Simulation summary

amorphous InGaZnO4 of low density (4.75 g/cm³), O atom (neighbours Ga at 1.82 Å (which has 4 O), Ga at 1.88 Å (4 O), In at 2.22 Å (4 O); 4.44 Å from the defect) at interstitial H (charge 0; as a hydroxyl; nearest metals Ga at 2.4 Å, Zn at 2.6 Å, In at 2.7 Å, Ga at 3.2 Å and Zn at 3.2 Å) by r2SCAN (remark: not checked against measurements; a learned potential made the glass; it may ionize in a larger cell) → isotropic ¹⁷O hyperfine coupling -71.3 MHz, principal ¹⁷O hyperfine value (smallest in size) -65.6 MHz, principal ¹⁷O hyperfine value (middle in size) -65.7 MHz, principal ¹⁷O hyperfine value (largest in size) -82.6 MHz
amorphous Ga-Zn oxide (Ga:Zn = 1:5), O atom (neighbours Ga at 1.89 Å (which has 3 O), Zn at 1.94 Å (4 O), Zn at 2.08 Å (4 O), Zn at 2.18 Å (4 O); 3.07 Å from the defect) at an O vacancy holding one H (charge 0; as H on metal; the missing O was bonded to 2 Ga and 1 Zn; nearest metals Ga at 1.8 Å, Ga at 1.8 Å, Zn at 1.9 Å, Zn at 3.3 Å and Zn at 3.4 Å) by HSE06 on r2SCAN geometries (remark: not checked against measurements; a learned potential made the glass; it may ionize in a larger cell; this form is never the stable one in HSE06) → isotropic ¹⁷O hyperfine coupling -62.5 MHz, principal ¹⁷O hyperfine value (smallest in size) -51.0 MHz, principal ¹⁷O hyperfine value (middle in size) -51.8 MHz, principal ¹⁷O hyperfine value (largest in size) -84.7 MHz